| Crystal | Symmetry | Case | Method | Workfunction [eV] |
|---|---|---|---|---|
| (1 0 0) ZrNbGa surface | P4/nmm, No. 129 | t_film = 5.7 Å | HSE06 hybrid DFT | 3.6 |
| (0 0 1) ZrIr2 surface | I41/amd, No. 141 | t_film = 6.2 Å | r2SCAN meta-GGA | 4.7 |
| (1 0 0) Ta3NbN4 surface | Imm2, No. 44 | t_film = 7.3 Å | r2SCAN meta-GGA | 4.5 |
| (0 0 1) Ca4IrZn surface | C2/c, No. 15 | t_film = 8.2 Å | DFT-LDA | 2.0 |